First-principles data

Formula	Space group	Case	Method	Remark	Surface energy [J m⁻²]
In1 N3 Sc2	C2/m	(100) surface, 4.8-Å-thick slab	GGA-PBEsol	-	2.37
O3-type NaCrS2	-	(11-20) surface, 5.3-Å-thick slab	GGA-PBE	doubtful: it includes the strain energy of another functional's geometry	0.86